Simulation summary

When the O interstitial near the interfaces of a HfO2/SiO2/Si(110) gate stack (0.4 Å into the Si from interface 1, the upper (110) face of Si against SiO2, bonded to 2 Si at charge 0) is calculated with DFT-HSE06 (remark: one site in one model; shallow levels aren't counted), the stable defect charge state q from VBM to CBM of Si is 0.00 e.
We ran DFT-r2SCAN on the oxygen interstitial (O_i) in the vicinity of the Si(001)–SiO2 interface (structural model 2) (8.2 Å into the Si from interface 2, bonded to 2 Si at charge 0) (remark: one site in one model; shallow levels aren't counted) and found that its stable defect charge state q from VBM to CBM of Si is 0.00 e.
We ran DFT-HSE06 on interstitial Si near the interface of Si4O5N2 on Si(001) (1.6 Å into the Si from interface 1, bonded to 1 N + 1 O + 1 Si at charge +2, bonded to 2 Si at charge -1) (remark: one site in one model; shallow levels aren't counted; the defect moves or rebonds away from this site) and found that its stable defect charge state q from VBM to CBM of Si is 0.00 e.